crystal  system  functional  remark  core-level O 1s binding energy (from the vacuum level of the adsorbate-free surface, calibrated to one measured line) [eV]  core-level O 1s binding-energy shift (relative to the substrate's own line) [eV]
hydroxylated (111) surface of bixbyite-type Y<sub>2</sub>O<sub>3</sub> with a bridging OH coverage of 3.1 nm⁻²  surface O atom (bonded to 3 Y, and to Al of the adsorbate; 0.3 Å below the adsorbate-free surface's top heavy atom) beside the adsorbed product of the step O-H* + AlMe3 → O-AlMe2* + CH4, θ = 0.52 nm⁻²  PBEsol ΔSCF on r²SCAN+rVV10 geometries  its lab check passed, but had no case like this; the product may have lower forms  533.82  0.68